Calculated properties

When Na3Tm3ZrS8 (R-3m) is calculated with DFT-r2SCAN, the formation energy is -2.09 eV/atom.
When C2H7ClN4O4S (P-1) is calculated with r²SCAN+rVV10, the formation energy is -0.27 eV/atom.
We ran DFT-r2SCAN on ThPuP2 (R-3m) and found that its formation energy is -1.68 eV/atom.
When C11H14BCoF4 (Cc) is calculated with r²SCAN+rVV10, the formation energy is -0.53 eV/atom.
When VBO4 (P-1) is calculated with DFT-r2SCAN, the formation energy is -2.46 eV/atom.
We ran DFT-r2SCAN on Co10GaB3 (Fm-3m) and found that its formation energy is -0.09 eV/atom.
When SiH2S (Pmmn) is calculated with r²SCAN+rVV10, the formation energy is -0.28 eV/atom.
We ran DFT-r2SCAN on La2Fe2Ni15 (R-3m) and found that its formation energy is -0.15 eV/atom.
We ran DFT-r2SCAN on RbDy(SeO4)2 (P-3) and found that its formation energy is -1.70 eV/atom.
We ran DFT-r2SCAN on Rb2AgF6 (I4/mmm) and found that its formation energy is -2.01 eV/atom.
We ran DFT-r2SCAN on La10Ga3As3 (P-62m) and found that its formation energy is -0.89 eV/atom.
When YPt2Si2 (Fmmm) is calculated with DFT-r2SCAN, the formation energy is -1.10 eV/atom.